DFT results

At the DFT (r2SCAN) level, Fe4Pd4Ni(001) (space group I4/mmm, #139) (5.4 Å thick) shows a density of states N(E) averaged over approximately E_F ± 0.2 eV of 0.936 states/eV per atom, an electron spin polarization in an energy window around E_F of -70.64 % and a maximum spin magnetic moment on a single atom of 3.265 Bohr magnetons.
According to hybrid DFT (HSE06), Cs2MgI4(100) (space group I4/mmm, #139) (5.8 Å thick) has an EA of 1.96 eV.
At the DFT (LDA) level, ordered Sc2CS0.5Te0.25Se0.25 (space group Imm2, #44) (remark: doubtful: it includes the strain energy of another functional's geometry) shows a ΔE_f of -1.29 eV/atom.
According to PET-OMat-S (machine-learned potential), the (110) surface of CaScZnGa (space group F-43m) (12.2 Å film) has a surface energy of 0.73 J/m².
At the DFT-PBEsol level, half-Heusler HfRhAs(110) (10.6 Å thick) shows a workfunction of 4.10 eV.
According to r2SCAN-L, WMo2Al (space group P42/mmc, #131) has a density of states N(E) averaged over approximately E_F ± 0.4 eV of 0.433 states/eV per atom.
According to PET-OMAD-S (machine-learned potential), YScIn2N4 (space group I-4m2, #119) (remark: without LO-TO splitting) has a highest phonon wavenumber at q = 0 (without LO–TO splitting) of 523 cm⁻¹.
According to hybrid DFT (HSE06), neutral H in an interstitial position (H_{i}) in Sc8C3N (space group R-3m, #166) (48-atom supercell, referenced to the pure elements) (remark: doubtful: it includes the strain energy of another functional's geometry) has a formation energy E_f of -0.86 eV.
According to PBEsol+DMFT, TiRuAl2 (space group F-43m) has a calculated energy band gap of 0.47 eV.
At the BEEF-vdW level, the (110) surface of ZrAg2In (space group Fm-3m) (7.1 Å film) (remark: doubtful: it includes the strain energy of another functional's geometry) shows a surface energy of 1.10 J/m².
At the hybrid DFT (HSE06) level, Ta substituting for Y (next to 10 Ga and 3 Ni) in Y2RuNiGa4 (space group Amm2) (1 in 8) shows a substitutional energy of 1.89 eV.
According to DFT (r2SCAN), VNbCSn (space group P-6m2, #187) has a lattice parameter a of 3.173 Å and a c-axis lattice parameter of 13.43 Å.
At the vdW-DF2 level, a neutral W vacancy in ZrTa2WC4 (space group I-4m2) (32-atom cell) shows a density of states N(E) averaged over approximately E_F ± 0.4 eV of 0.314 states/eV per atom.
According to SOGGA, La2Y6AgAu3 (space group I4mm, #107) has a density of states N(E) averaged over approximately E_F ± 0.4 eV of 1.022 states/eV per atom and a mixing energy relative to LaY3Ag2 and LaY3Au2 in the P4/mmm structure of -1.897 meV/atom.
At the DFT-PBEsol level, Zn substituting for Al (site 2 of 4) in kyanite (Al2SiO5) (space group P-1) (1 in 8) shows a net spin magnetic moment per cell of 0.995 Bohr magnetons and a maximum spin magnetic moment on a single atom of 0.234 Bohr magnetons.
According to SevenNet-0 (machine-learned potential), BaAgSn (space group P213, #198) has a frequency of the lowest Γ-point optical mode (negative values denote imaginary frequencies) of 22.79 cm⁻¹.
At the DFT (r2SCAN) level, Hf2WTiO8 (space group Cmm2) shows a volume per atom of 11.7 Å^3/atom.
According to r2SCAN+D3(BJ)-ATM, Al25Te2P27 (space group Imm2, #44) (dopant pair: middle) (remark: doubtful) has a pair interaction energy (negative = attractive) of -0.258 eV.
At the hybrid DFT (HSE06) level, Cl replacing Te (Cl_{Te}) in LiLuSTe (space group P3m1, #156) (substitution level 1/9) shows a calculated widest DOS gap near the Fermi level E_F of 2.226 eV and a maximum spin magnetic moment on a single atom of 0.083 Bohr magnetons.
According to hybrid DFT (HSE06), a neutral vacant Al site (Va_{Al}) (site 1 of 5) in ordered In1.5Al2.5N3P (space group P3m1, #156) (periodic cell with 64 atoms) has a density of states N(E) averaged over approximately E_F ± 0.4 eV of 0.123 states/eV per atom.
According to DFT (r2SCAN), the (10-10) surface of CaSb (space group P63/mmc) (12.3 Å film) (remark: doubtful: the cells may differ in a second way, such as a distortion that only some of them made, so their differences needn't come from the stated change) has a workfunction of 3.12 eV.
According to HSE03, RhNiSi2 (space group P4mm) has a density of states N(E) averaged over approximately E_F ± 0.4 eV of 0.279 states/eV per atom.
According to hybrid DFT (HSE06), a neutral vacant Sr site (Va_{Sr}) in SrZnSb2 (space group I4/mmm, #139) (40-atom supercell, referenced to the pure elements) (remark: doubtful: it includes the strain energy of another functional's geometry) has a formation energy E_f of 3.55 eV.
At the DFT-PBEsol level, Nb2GaN (space group P63/mmc) shows a bulk modulus B_0 of 190 GPa.
At the r2SCANh level, Ti replacing Sc (Ti_{Sc}) in K3ScCl6 (space group R-3, #148) (substitution level 1/4) (remark: doubtful) shows a calculated widest DOS gap near the Fermi level E_F of 2.297 eV.
According to r2SCAN+SOC, Y substituting for Pb in PbO2 (space group Pnma) (1 in 8) (remark: doubtful: it includes the strain energy of another functional's geometry) has a substitutional energy of -5.86 eV.
At the DFT (r2SCAN) level, Cu2HfSSe2 (space group C2/m, #12) shows a ΔE_f of -0.92 eV/atom.
According to DFT (r2SCAN), a neutral vacant N site (Va_{N}) in Zr8ZnN4 (space group P-1, #2) (periodic cell with 26 atoms) has a density of states N(E) averaged over approximately E_F ± 0.4 eV of 0.621 states/eV per atom.
According to vdW-DF-C09, Sc5Pt4Ga(110) (space group P4/mmm, #123) (9.3 Å thick) (remark: doubtful: it includes the strain energy of another functional's geometry) has a surface energy of 1.63 J/m².
According to r2SCAN+D3(BJ), ordered ZrS0.5Se1.5 (space group Pmn21, #31) has a calculated direct band gap of 0.879 eV.
According to r2SCAN+rVV10, a neutral Cu interstitial in Lu2GeSiO7 (space group Cm) (33-atom cell) has a net spin magnetic moment per cell of 1 Bohr magnetons and a maximum spin magnetic moment on a single atom of 0.095 Bohr magnetons.
According to PET-MAD-S 1.6 (machine-learned potential), HfV6Ge6(10-11) (space group P6/mmm, #191) (7.8 Å thick) has a surface energy of 2.01 J/m².